DFT results

hybrid DFT (HSE06) predicts that tribarium silicate in I4/mcm has a calculated energy band gap of 4.97 eV.
DFT (r2SCAN) gives the (121) surface of WPt4 in I4/m a surface energy per unit area of 2.01 J/m2.